DFT results

Calculations on monoclinic Ba2La2Ag2SeS5 [Cm] with r2SCAN+D4 (remark: doubtful: it includes the strain energy of another functional's geometry) yield a formation energy of -1.94 eV/atom. As measured, Mg2SiO4 (Pnma) has a formation enthalpy of -2174 kJ/mol (298 K). With LDA, we obtain for trigonal dimagnesium silicate [P-3m1] (remark: doubtful: it includes the strain energy of another functional's geometry) a formation energy of -3.15 eV/atom. With LDA, we obtain for trigonal SrZn2Bi2 [P-3m1] a formation energy of -0.32 eV/atom. Calculations on ZnCd3P8 [P1] with SevenNet-0 (machine-learned potential) yield a formation energy of -0.18 eV/atom. With MS0, we obtain for tetragonal YHfGe [P4/nmm] a formation energy of -0.72 eV/atom. With GGA-PBEsol, we obtain for hexagonal Ti6Si2As [P-62m] a formation energy of -0.81 eV/atom. Calculations on monoclinic Sr5MgO6 [C2/m] with r2SCAN+D3(BJ)-ATM yield a formation energy of -2.91 eV/atom. Calculations on trigonal beryllium selenide [P-3m1] with r2SCAN+D3(BJ) yield a formation energy of -0.82 eV/atom. Calculations on NaBaLaBr6 [P3] with GGA-PBEsol yield a formation energy of -2.15 eV/atom. With HSE06, we obtain for rhombohedral V2AuC [R3m] a formation energy of -0.44 eV/atom. With optB88-vdW, we obtain for hexagonal YCu2Ga3 [P6/mmm] (remark: doubtful: it includes the strain energy of another functional's geometry) a formation energy of -0.34 eV/atom. Calculations on cubic Sc3CPb [Pm-3m] with LDA yield a formation energy of -0.80 eV/atom. With PET-OMat-S (machine-learned potential), we obtain for tetragonal ScPt2 [I4/mmm] a formation energy of -0.92 eV/atom. Calculations on trigonal ScGaAlN3 [P-3m1] with MS0 (remark: doubtful: it includes the strain energy of another functional's geometry) yield a formation energy of -1.09 eV/atom. Calculations on Sc2NaCuO4 [R-3m] (2 + 2 superlattice) with HSE06 yield a formation energy of -2.66 eV/atom. With r2SCAN+rVV10, we obtain for PbGeO4 [P-421m] a formation energy of -1.39 eV/atom. Calculations on tetragonal CuInSiSe4 [I-4] with GGA-PBEsol yield a formation energy of -0.41 eV/atom. Calculations on orthorhombic Co2Al2PbSi [Imma] with r2SCAN+rVV10 yield a formation energy of -0.10 eV/atom. Calculations on ZrHf2CN2 [Imm2] with r2SCAN+rVV10 yield a formation energy of -1.77 eV/atom. With SevenNet-l3i5 (machine-learned potential), we obtain for Ni5Ge [Cmmm] a formation energy of -0.18 eV/atom. Calculations on tetragonal Sb4Si3GeS4 [I-42m] with rVV10 yield a formation energy of 0.17 eV/atom. With PET-OMat-S (machine-learned potential), we obtain for triclinic Ca2MgAl2Se6 [P1] a formation energy of -1.23 eV/atom. With r²SCAN, we obtain for In4SiGe3P4 [Cm] a formation energy of -0.20 eV/atom. With vdW-DF3-opt2, we obtain for trigonal Ba3SSe2 [P-3m1] a formation energy of -2.18 eV/atom. Calculations on orthorhombic ZrMo2C [Cmmm] with vdW-DF-cx (remark: doubtful: it includes the strain energy of another functional's geometry) yield a formation energy of -0.25 eV/atom. With r2SCAN+D3(BJ), we obtain for orthorhombic RbCuO2 [Cmcm] a formation energy of -1.14 eV/atom. With HSE06, we obtain for monoclinic MoCu [P21/m] (remark: doubtful: it includes the strain energy of another functional's geometry) a formation energy of 0.27 eV/atom. Calculations on AlTiZnGa [Pmmm] with r2SCAN+D3(BJ)-ATM yield a formation energy of -0.44 eV/atom. With LDA, we obtain for monoclinic InGa3As3N [Pm] (remark: doubtful: it includes the strain energy of another functional's geometry) a formation energy of -0.27 eV/atom. Calculations on Pb2MnO2Cl2 [I4/mmm] with r²SCAN (remark: doubtful: it includes the strain energy of another functional's geometry) yield a formation energy of -1.47 eV/atom. With PET-MAD-S 1.6 (machine-learned potential), we obtain for orthorhombic ZrCuInAl [Pmmm] a formation energy of -0.34 eV/atom. When TeO3 (R-3c) is measured, the formation enthalpy is -352 kJ/mol. With LDA, we obtain for β-tellurium(VI) oxide (remark: doubtful: it includes the strain energy of another functional's geometry) a formation energy of -1.26 eV/atom.